r2SCAN, harmonic gives monoclinic Na2 O20 P1 Si2 Sr2 Ti4 V1 (No. 5) a lowest zone-center optical phonon frequency from r2SCAN (imaginary modes shown as negative) of 60 cm^-1, a max. phonon frequency at q = 0 (r2SCAN, without NAC) of 1057 cm^-1, a r2SCAN frequency of the softest cell-doubling mode (imaginary shown as negative) of 35 cm^-1, a r2SCAN imaginary soft-mode frequency (most negative value, 0 if none) of 0 cm^-1, an ω_max (r2SCAN) of 1077 cm^-1 and an average phonon frequency (r2SCAN) of 416 cm^-1.
r2SCAN, harmonic predicts that orthorhombic B1 Be2 Co2 Ni1 (No. 63) (element: Ni) has a lowest zone-center optical phonon frequency from r2SCAN (imaginary modes shown as negative) of 136 cm^-1, a max. phonon frequency at q = 0 (r2SCAN, without NAC) of 581 cm^-1, a r2SCAN frequency of the softest cell-doubling mode (imaginary shown as negative) of 117 cm^-1, an ω_max (r2SCAN) of 591 cm^-1, an average phonon frequency (r2SCAN) of 367 cm^-1 and a ratio of upper to lower edge energy of the lowest-energy phonon gap with the r2SCAN meta-GGA (taken as 1 if gapless) of 1.16.